DFT results

Cu self-adatom on Cu(100) with 25 at.% Mn in the outermost layer
functional: PBEsol
remark: the added element's arrangement is assumed
shortest adatom–Cu bond length at the global-minimum site: 2.37 Å
zad − z_top(clean) at the lowest-energy site: 1.47 Å
QTAIM (Bader) charge at the minimum-energy site: -0.12 e
adatom spin moment magnitude (Hirshfeld) at the preferred adsorption site: 0.08 Bohr magnetons